According to ωB97M-V//ωB97X-D3(BJ), electron-impact ion-pair formation from gas-phase TaClBr4 giving TaBr4⁺ and Cl⁻ (remark: not checked against measurements) has a 0 K thermochemical threshold energy of 6.88 eV. According to B2GP-PLYP-D3(BJ)//ωB97X-D3(BJ), the gas-phase dissociative ionization e⁻ + BiPh3 → BiPh2 + Ph⁺ + 2 e⁻ (remark: not checked against measurements) has a 0 K thermochemical threshold energy of 10.97 eV. According to r2SCAN-D4//ωB97X-D3(BJ), the gas-phase ion-pair formation e⁻ + Fe(CO)(NO)2 → Fe(CO)(NO)⁺ + NO⁻ + e⁻ (remark: not checked against measurements; a ground state's spin is unsure) has a 0 K thermochemical threshold energy of 9.83 eV. At the PBE0-D3(BJ)//ωB97X-D3(BJ) level, the reaction GeF4(PH3)(g) + e⁻ → GeF3(PH3)⁺(g) + F(g) + 2e⁻ (remark: not checked against measurements) shows a 0 K thermochemical threshold energy of 12.04 eV. According to r2SCAN-D4//ωB97X-D3(BJ), the gas-phase dissociative ionization e⁻ + Zr(SiH3)(OMe)3 → Zr(SiH3)(OMe)2⁺ + OCH3 + 2 e⁻ (remark: not checked against measurements) has a 0 K thermochemical threshold energy of 10.98 eV. At the PBE0-D3(BJ)//ωB97X-D3(BJ) level, the gas-phase dissociative ionization e⁻ + ZnCl(OtBu) → Zn(OtBu) + Cl⁺ + 2 e⁻ (remark: not checked against measurements) shows a 0 K thermochemical threshold energy of 17.41 eV. According to r2SCAN-D4//ωB97X-D3(BJ), electron-impact ion-pair formation from gas-phase AlHBr2 giving AlBr2⁺ and H⁻ (remark: not checked against measurements) has a 0 K thermochemical threshold energy of 10.31 eV. According to ωB97M-V//ωB97X-D3(BJ), the electron-attachment-induced cleavage of vapor-phase ReOBr into neutral ReBr and the atomic oxygen anion (remark: not checked against measurements; includes a large, rough spin-orbit shift; a ground state's spin is unsure) has a 0 K thermochemical threshold energy of 5.26 eV.